Calculated properties

Pb₃Sn₂SeTe₄ (I4/mmm, #139), (100) slab, film 8.9 angstroms in thickness by r2SCAN → mean nearest-neighbor separation 2.981 Å, distance between the top and bottom atomic planes of the slab 7.736 Å, shortest interatomic contact 2.874 Å
SrLaCu2As2 (P-3m1), (11-20) surface, 4.2 Å film by r2SCAN → mean nearest-neighbor separation 2.579 Å, distance between the top and bottom atomic planes of the slab 2.002 Å, shortest interatomic contact 2.327 Å
LaRuIn₄ (Pmma, #51), (001) slab, film 22.2 angstroms in thickness by r2SCAN → mean nearest-neighbor separation 2.824 Å, distance between the top and bottom atomic planes of the slab 20.24 Å, shortest interatomic contact 2.612 Å
MgHg2ZnTe4 (R3m), (11-20) surface, 9.0 Å film by HSE06 → mean nearest-neighbor separation 2.711 Å, distance between the top and bottom atomic planes of the slab 7.507 Å, shortest interatomic contact 2.611 Å
NaAgIn₂Te₄ (I4̄2m, #121), (100) slab, film 12.8 angstroms in thickness by HSE06 → mean nearest-neighbor separation 2.780 Å, distance between the top and bottom atomic planes of the slab 13.29 Å, shortest interatomic contact 2.623 Å
ScZrRuIn (P4mm, #99), (110) slab, film 4.5 angstroms in thickness by r2SCAN → mean nearest-neighbor separation 2.744 Å, distance between the top and bottom atomic planes of the slab 2.369 Å, shortest interatomic contact 2.572 Å
TaRu₂Ge (I4/mmm, #139), (100) slab, film 6.2 angstroms in thickness by r2SCAN → mean nearest-neighbor separation 2.607 Å, distance between the top and bottom atomic planes of the slab 4.436 Å, shortest interatomic contact 2.585 Å
LaPd₂Sb₂ (P4/nmm, #129), (100) slab, film 9.3 angstroms in thickness by r2SCAN → mean nearest-neighbor separation 2.732 Å, distance between the top and bottom atomic planes of the slab 7.675 Å, shortest interatomic contact 2.580 Å
B5As3Sb2 (C2), (100) surface, 7.8 Å film by r2SCAN → mean nearest-neighbor separation 1.970 Å, distance between the top and bottom atomic planes of the slab 7.334 Å, shortest interatomic contact 1.590 Å
Al₂NP (Pmc2₁, #26), (110) slab, film 6.0 angstroms in thickness by HSE06 → mean nearest-neighbor separation 1.928 Å, distance between the top and bottom atomic planes of the slab 4.939 Å, shortest interatomic contact 1.777 Å
VNiGe (P2₁/m, #11), (010) slab, film 10.1 angstroms in thickness by r2SCAN → mean nearest-neighbor separation 2.380 Å, distance between the top and bottom atomic planes of the slab 8.342 Å, shortest interatomic contact 2.332 Å
WZnAl₂ (I4̄m2, #119), (100) slab, film 5.5 angstroms in thickness by r2SCAN → mean nearest-neighbor separation 2.608 Å, distance between the top and bottom atomic planes of the slab 3.760 Å, shortest interatomic contact 2.564 Å
NbW₂Mo₂S₁₀ (Cm, #8), two-dimensional crystal, 2L by r2SCAN+D3(BJ) → mean nearest-neighbor separation 2.405 Å, thickness d from the bottommost to the topmost atom 9.184 Å, average spacing between neighboring layers 6.054 Å
TiSe2 (P63/mmc), sheet, 1 layer by r2SCAN+D3(BJ) → mean nearest-neighbor separation 2.550 Å, thickness d from the bottommost to the topmost atom 3.053 Å, a-axis lattice constant 3.539 Å
Ir6Zn5Ge (Cmmm), (010) surface, 6.4 Å film by r2SCAN → mean nearest-neighbor separation 2.540 Å, distance between the top and bottom atomic planes of the slab 4.675 Å, shortest interatomic contact 2.466 Å
MnFe₃Ni (I4mm, #107), (110) slab, film 7.9 angstroms in thickness by PBEsol → mean nearest-neighbor separation 2.375 Å, distance between the top and bottom atomic planes of the slab 6.020 Å, shortest interatomic contact 2.343 Å